| crystal | space group | system | functional | remark | result |
|---|---|---|---|---|---|
| initially bare Si(100), with buckled dimers (p(2×2)), then modified (added Cl: 1.7 per nm²) | - | recoil ejection of SiCl from the surface, kick along the outward normal to the group SiCl as a whole, which has 3 Si-Si bonds to the surface and whose Si lies 1.93 Å below the highest atom, 1.18 nm² cell at 0 K | DFT-r2SCAN | Bader's method divides the host's own bonds unreliably | net Bader charge of the kicked silicon atom prior to recoil 0.75 e; mean partial charge from Bader analysis on the silicon attached to it before momentum transfer 0.19 e |
| fluorine-terminated (101) surface of α-cristobalite SiO2 with 4.9 F atoms/nm² | - | O atom (bonded to O and Si of the surface) of adsorbed atomic O, adsorbate coverage of 0.61 per nm² | r2SCAN ΔSCF on r2SCAN+rVV10 geometries | its lab check passed, but had no case like this; a bond of the surface opens; less sure, as electrons probably drifted into a level that the hole pulls down | EB(O 1s) (adsorbate-free surface E_vac = 0, calibrated to one experimental line) 540.14 eV; oxygen 1s core-electron binding energy shift (ΔCEBE) from the same level in the substrate 1.17 eV; core-hole screening contribution to the O 1s BE shift relative to the substrate signal -0.22 eV |
| low-density a-InGaZnO4 (ρ = 4.75 g/cm³) | - | O atom (bonded to 2 Ga and 1 Zn; 2.77 Å from the defect) at an O vacancy holding two H (charge 0; as two H on metals; the missing O was bonded to 2 In and 1 Ga; nearest metals Ga at 1.7 Å, In at 2.0 Å, In at 2.4 Å, Ga at 3.3 Å and Zn at 3.8 Å) | DFT-r2SCAN | not checked against measurements; a learned potential made the glass; with the core hole its sign may differ | ΔEB(O 1s, initial state) with respect to the pristine-film O average 0.33 eV; O 1s binding energy shift without final-state effects, relative to the same atom in the absence of the defect 0.11 eV |
| thermal ALD of TiSi2 on Si-terminated C54-TiSi2(111) from TiCpCl3, then SiH3Cl | - | doses: 10 Pa for 2 s then 100 Pa for 10 s, with 5 s purges | a mean-field microkinetic model on RPBE//rev-vdW-DF2 (worse than guessing on published processes) | this model missed its lab check; the model has no sink for the precursor's carbon, so any that stays limits growth; saturation is unsure, as dense layers rebuild the surface; no growth of TiSi2; that may be false, as this functional puts deposition too far uphill | net areal density of Si atoms added per cycle at 100 °C 0.00 atoms/nm²; net areal density of Ti atoms added per cycle at 100 °C 0.00 atoms/nm²; net areal density of Si atoms added per cycle at 200 °C 0.00 atoms/nm²; net areal density of Ti atoms added per cycle at 200 °C 0.00 atoms/nm²; net areal density of Si atoms added per cycle at 300 °C 0.00 atoms/nm²; net areal density of Ti atoms added per cycle at 300 °C 0.00 atoms/nm² |
| monoclinic ZrO2 | P2_1/c | substitutional Ta impurity at the Zr site (Ta(Zr)), charge-state-specific ground-state geometry | DD-r2SCAN | not checked against measurements | ε(+/0) − Ev 4.99 eV; linear pressure coefficient of ε(+1/0) − E_VBM 21 meV/GPa; shift per unit pressure of the (+1/0) trap depth measured from the conduction band edge, EC − ET -19 meV/GPa |
| decomposition of chemisorbed or physisorbed PF2 to surface-bound PF and F on Ni/Si-terminated NiSi(111) | - | - | rev-vdW-DF2 | this method missed its lab check; the surface itself rearranges | activation energy (Ea) relative to the adsorbed reactant state 0.41 eV |
| Si:Bi (Fd-3m, [Bi] = 3.9×10²⁰ cm⁻³, 0.781% of Si sites) | - | neutral dopants on a regular lattice, r2SCAN cell of the dopant-free crystal, SOC off | TASK on r2SCAN geometries | not checked against measurements | dopant-induced VB edge shift (host-core reference) -0.014 eV; retained spectral weight at the valence band maximum (VBM) 99 %; Bi contribution to the valence band maximum 1.6 %; doping-induced conduction band edge shift (aligned at the host cores) -0.061 eV; band-unfolding weight of the CBM state 90 %; Bi share of the CB edge 4.3 % |
| pair of neutral N and Re atoms in vacuum | - | lowest electronic state identified | scalar-relativistic r2SCAN | - | excitation energy from the lowest to the next electron configuration found at 1.1 Å 0.53 eV; excitation energy from the lowest to the next electron configuration found at 1.2 Å 0.11 eV; excitation energy from the lowest to the next electron configuration found at 1.3 Å 0.17 eV; excitation energy from the lowest to the next electron configuration found at 1.4 Å 0.33 eV; excitation energy from the lowest to the next electron configuration found at 1.5 Å 0.42 eV |
| a-Si3N4 with mixed NH2/NH termination (restructured, 3.4 NH2 groups/nm² exchanged for Br) | - | reaction NH2(surface) + 1/2 Br2(g) → Br(surface) + 1/2 N2(g) + H2(g), lateral cell area of 1.16 nm² | rev-vdW-DF2//r2SCAN+rVV10 | not checked against measurements; a rebuilt layer, which a real surface needn't reach; its edge-sharing tetrahedra may be unusually reactive; one patch of a glass that a learned potential made | ΔEr averaged over coverage from 0 to this value 0.08 eV |
| α-Al2O3 (0001), clean surface | - | reaction AlCl3(py)* + 3 H* (on O) → Al vacancy holding 3 H + AlCl3(py)(g) (py = pyridine) at a top Al atom (originally bonded to 3 O), lateral cell area of 1.37 nm² | r2SCAN+rVV10 | not checked against measurements; a state may be metastable | desorption energy of the etching product 2.40 eV |
| wurtzite GaN containing 33.3 at.% ytterbium relative to total cations | - | unstressed single-domain crystal, disorder represented by a single Ga32Yb16N48 quasirandom cell | r2SCAN+rVV10 | not checked against measurements | piezoelectric tensor element e33 1.86 C/m2; piezoelectric tensor element e31 -0.62 C/m2; piezoelectric tensor element e15 -0.31 C/m2; effective e31 of a clamped film -1.65 C/m2 |
| diffusion of the pair of substitutional Al and a vacancy on Ti sites along the Σ3 (112)[1-10] symmetric tilt grain boundary in rock-salt TiN | - | - | DFT-PBEsol | not checked against measurements | segregation energy relative to the same defect in bulk TiN (negative = favourable) -0.66 eV |
| W (110), bare | - | reaction [C4H10O3P]H* + Hf(OtBu)4 → [C4H10O3P]Hf(OtBu)3* + tBuOH (Hf(OtBu)4 = tetrakis(tert-butoxo)hafnium) at a full inhibitor layer of butylphosphonic acid (bound by BuPO3H2 → PC4H10O3* + ½ H2; 5.4 per nm²), 10 Pa gas pressure, 1.48 nm² cell | transition-state theory on rev-vdW-DF2//r2SCAN+rVV10 | not checked against measurements; a lower path may exist; from a constrained structure, not a true saddle; the final products' energy is unknown; with estimated vibrations | log10 of the net turnover frequency in s⁻¹ at 150 °C, neglecting competing reactions -75.0; log10 of the net turnover frequency in s⁻¹ at 250 °C, neglecting competing reactions -62.1; log10 of the net turnover frequency in s⁻¹ at 350 °C, neglecting competing reactions -53.3 |
| atomic H adsorbed on Mo(110) precovered with 1.1 PhEt per nm² | - | 1.75 nm² cell, PhEt: ethylbenzene | optB88-vdW//rev-vdW-DF2 | the same calculation in rev-vdW-DF2 missed its lab check on clean surfaces | formation energy referenced to gas-phase H2 -0.67 eV |
| monoclinic HfO2 | - | vacancy on the Hf sublattice (V(Hf)), charge -3, spin 1/2, about C1 symmetry, nucleus: O with 2 Hf at 1.91 to 1.95 Å, 2.85 Å from the atom with the most spin | r2SCAN on HSE06 geometries | this charge is never the stable one; in a test radical the isotropic part was over 25% off the all-electron value | isotropic part of the ¹⁷O hyperfine tensor -4.83 MHz; ¹⁷O dipolar hyperfine coupling T (A∥ = a_iso + 2T) -3.48 MHz |
| [Cu(CH2N5)2]⁻(aq) | - | linear, singlet, ligand bound by 2 ring N; ligand, in any protonation state: 5-aminotetrazolate | ωB97M-V/SMD//B3LYP-D4 with no outer waters | - | E(HOMO) -8.671 eV; E(LUMO) (may correspond to a diffuse state) 1.065 eV; ΔG_solv (implicit solvent) -256.9 kJ mol⁻¹; dipole moment (origin at the center of mass) 8.49 D |